r2SCAN+U run on BaBi4Cu3O12 (Im-3) finished: largest sphere-integrated spin magnetic moment = 0.62 μB
r2SCAN+rVV10 run on trigonal Nb3SeI6Cl (P3m1, trigonal) finished: per-atom electron population of the occupied Nb(4d) states = 4.1, occupied Nb 4d band centre relative to the VBM = -2.16 eV, per-atom electron population of the occupied Se(4p) states = 4.2, occupied Se 4p band centre relative to the VBM = -2.97 eV, per-atom electron population of the occupied I(5p) states = 5.1, occupied I 5p band centre relative to the VBM = -2.92 eV
r2SCAN+rVV10 run on triclinic C26H24Br2CuN4O8 (P-1, triclinic) finished: per-atom electron population of the occupied C(2p) states = 2.6, occupied C 2p band centre relative to the VBM = -5.43 eV, per-atom electron population of the occupied O(2p) states = 4.8, occupied O 2p band centre relative to the VBM = -3.70 eV, per-atom electron population of the occupied Br(4p) states = 5.0, occupied Br 4p band centre relative to the VBM = -2.62 eV
r2SCAN+U run on monoclinic AgCrP2O7 (P2_1/c, monoclinic) finished: shortest P–O distance = 1.50 angstrom, shortest Cr–O distance = 1.94 angstrom, shortest Ag–O distance = 2.36 angstrom
DFT (r2SCAN) run on monoclinic La8CuAg2 (C2/m, monoclinic) finished: interband part of Im ε(ω) at a photon energy of 3 eV = 8.1, interband part of Im ε(ω) at a photon energy of 5 eV = 4.0
r2SCAN+rVV10 run on triclinic C9H13N4NdO9 (P-1, triclinic) finished: elastic modulus c44 = 25.7 GPa, elastic modulus c55 = 19.0 GPa, elastic modulus c66 = 23.6 GPa, elastic modulus c14 = 1.4 GPa, elastic modulus c15 = 7.0 GPa, elastic modulus c16 = 4.5 GPa
r2SCAN+U run on MgInPuCl6 (P-31c) finished: electric field gradient Vzz at Mg = -0.065 ×10²¹ V/m², Mg quadrupolar asymmetry parameter ηQ = 0.58, Mg quadrupolar coupling magnitude = 0.312 MHz, position of the highest-frequency peak in the magnesium NQR spectrum = 0.089 MHz, electric field gradient Vzz at In = -0.94 ×10²¹ V/m², In quadrupolar asymmetry parameter ηQ = 0.27
DFT (r2SCAN) run on tetragonal Sr3Sn2 (P4/mbm, tetragonal) finished: spin contribution to the total magnetic moment with SOC = 0.37 μB per formula unit
DFT (r2SCAN) run on tetragonal BaCo6As4 (I4/mmm, tetragonal) finished: interband part of Im ε(ω) at a photon energy of 0.5 eV = 47, interband part of Im ε(ω) at a photon energy of 0.75 eV = 43, interband part of Im ε(ω) at a photon energy of 1 eV = 36, interband part of Im ε(ω) at a photon energy of 1.25 eV = 27, interband part of Im ε(ω) at a photon energy of 1.5 eV = 22, interband part of Im ε(ω) at a photon energy of 2 eV = 14
r2SCAN+U+rVV10 run on PbFe2I8 (C2/m) finished: largest sphere-integrated spin magnetic moment = 3.80 μB
r2SCAN+U+rVV10 run on LiFeI4 (P-42c) finished: theoretical smallest direct gap = 1.55 eV, theoretical band-gap energy (incl. SOC) = 1.33 eV
DFT (r2SCAN) run on tetragonal Ti2Mn5AlB2 (P4/mbm, tetragonal) finished: average Bader volume of Ti = 10.0 Å3, average Bader volume of Mn = 13.2 Å3, average Bader volume of Al = 10.4 Å3, average Bader volume of B = 10.0 Å3
r2SCAN+rVV10 run on monoclinic RbK2NaI4 (P2/m, monoclinic) finished: volume = 42.0 Å3/atom
DFT (r2SCAN) run on YMgCu2Ga2 (P-3m1) finished: (ρλ)_max (worst transport axis) = 14.4 ×10⁻¹⁶ Ω m²
DFT (r2SCAN) run on orthorhombic Y2Co3Ga4 (Fmmm, orthorhombic) finished: per-atom electron population of the occupied Ga(4p) states = 2.3, gallium 4p band centre (filled states only, Fermi level at zero) = -3.25 eV
r2SCAN+rVV10 run on monoclinic BaCaTe2 (C2/m, monoclinic) finished: hole effective mass mh* at 11° from the (001) normal = 0.46 m0, hole effective mass along the b axis = 0.76 m0, effective mass of holes at 11° to the a-axis = 0.77 m0